TiVSTe3 [P3m1] (on the lattice of TiTaSTe3) was studied in hybrid DFT (HSE06), where its computed VBM–CBM gap equals 0.00 eV.